Calculated properties

CaYMg2 [P4/mmm] | r2SCAN | volume-normalized absorption cross section of a small nanosphere in water (400–700 nm): 25 μm²/μm³ | volume-normalized absorption cross section of a small nanosphere in water (700–1350 nm): 8.1 μm²/μm³
V₃Cr₂Ru [P4/mmm, tetragonal] | r2SCAN | unscreened intraband plasma energy: 4.86 eV | minimum principal-axis bare plasma energy ħω_p,min: 4.36 eV | ħω of the lowest plasmon: 10.49 eV | solar absorptance at zero transmittance: 40 % | visible transmittance T_vis at a film thickness of 10 nm: 10 % | hyperbolic window width: 0.00 eV
Hf2TaPt9 [P4/mmm] | r2SCAN | interband part of Im ε(ω) at a photon energy of 3 eV: 27 | interband part of Im ε(ω) at a photon energy of 5 eV: 9.7
BiPdCl6 [C2/m] | r2SCAN+rVV10 | E_form: -0.8 eV per atom
Sc₄Pt₃Au [R3̄m, rhombohedral] | r2SCAN | compression modulus: 141 GPa
MnTa2Se6 [C2/m] | r2SCAN+rVV10 (remark: metallic, and in good metals electrons carry most of the heat) | Pugh's ratio B/G: 1.47 | P-wave velocity VP: 3.09 km/s | shear-wave speed cs: 1.85 km/s | average elastic wave velocity vm: 2.04 km/s | TD: 217 K | κL,min: 0.48 W/mK
Ba6RhIn2 [P21/c] | r2SCAN | V/N: 47 A^3/atom
Li₂CdO₂ [P3̄m1, trigonal] | r2SCAN + spin-orbit coupling | VB spin splitting: 0.00 meV | linear-in-k valence-band spin-splitting parameter: 0.00 eV Å | conduction-band spin splitting: 0.00 meV | conduction-band spin-splitting coefficient α: 0.00 eV Å
Na3Tl5 [I4/mmm] | r2SCAN | CIELAB lightness L*: 95 | CIE a*: -2 | CIE b*: 6 | colour coordinate C* (CIELAB): 7
Ba₂Pd₄Ge₃As [P4̄m2, tetragonal] | r2SCAN | volume-normalized absorption cross section of a small nanosphere in water (400–700 nm): 30 μm²/μm³ | volume-normalized absorption cross section of a small nanosphere in water (700–1350 nm): 4.8 μm²/μm³
ZrCoP [P6₃/mmc, hexagonal] | r2SCAN | Zr-4d N(EF) per eV per Zr atom: 0.54 | Co-3d N(EF) per eV per Co atom: 1.04 | P-3p N(EF) per eV per P atom: 0.19
C₂₀H₃₂CoN₆O₁₂ [P1̄, triclinic] | r2SCAN+rVV10 | mh* (12° from b): 32 m_e
CuCoCrF₆ [P3̄1c, trigonal] | r2SCAN+U | magnetic moment per atom: 0.7 μB/atom
CsScSnF₆ [P3, trigonal] | r2SCAN | in-plane (ab) electron effective mass: 1.3 m_e | electron mass parallel to the c-axis: 1.9 m_e
GeIrSe₄ [C2/m, monoclinic] | r2SCAN+rVV10 | average Bader charge of Ge: 0.94 e | average Bader charge of Ir: 0.29 e | average Bader charge of Se: -0.31 e
Cu5In [Cmmm] | r2SCAN | V/N: 13 A^3/atom